the NiCa6As2(10-10) surface [P-62m] (13.6 Å film) was studied in PBEsol+DMFT, where its computed band gap equals 0.0 eV.

Within DFT-HSE06, ordered Ta1.5Nb1.5In [I4mm] is found to have a DOS within ~0.4 eV of EF of 0.437 states/eV per atom and a ΔE_mix vs. P4/mmm Ta3In and P4/mmm Nb3In of -5.328 meV per atom.

The Mo_Ti^× defect in BiMoTi2 [P4/mmm] (32-atom cell, from the pure elements) was studied in MACE-MPA-0 (machine-learned potential), where its defect formation enthalpy ΔHf equals 0.8 eV.

GeSSe [P21/c] was studied in HSE06+D3, where its volume equals 28 Å³ per atom.

Within DFT-HSE06, BaTeI [Immm] is found to have a lattice parameter a of 4.904 Å, a b-axis lattice constant of 6.724 Å, a c lattice constant of 16.30 Å, a volumetric mass density of 4.841 g/cc, a mean nearest-neighbour distance of 3.261 Å and a min. internuclear distance of 2.771 Å.

Within DFT-r2SCAN, the GaCu3Ca2(10-10) surface [P63/mmc] (9.2 Å film) is found to have an electron work function of 2.5 eV.

Within vdW-DF2, the Cd_Lu defect in zircon-type VLuO4 [I41/amd] (1 in 8) is found to have a total magnetization of the cell of 0.936 μ_B and a largest on-site spin moment of 0.054 μ_B.

Within DFT (LDA), the AlRhIrMg(110) surface [F-43m] (4.3 Å film) is found to have a computed band gap of 0.0 eV.

The Mg_In defect (site 2 of 4) in ordered In0.8Al0.2As0.2Sb0.8 [P1] (1 in 12) was studied in SOGGA (remark: doubtful), where its substitution energy equals 0.1 eV.

Within PBEsol+SOC, Al6MnSi2 [P-62m] is found to have a computed band gap of 0.0 eV.

the NiMoTi2(110) surface [P4/mmm] (4.4 Å film) was studied in DFT-r2SCAN, where its DOS within ~0.2 eV of EF equals 1.102 states/eV per atom.

Within PET-OMat-S (machine-learned potential), the Vac_N^× defect (next to 6 Zr) in ordered Hf0.25Zr0.75N [P-6m2] (32-atom cell, from the pure elements) is found to have a defect formation enthalpy ΔHf of 3.5 eV.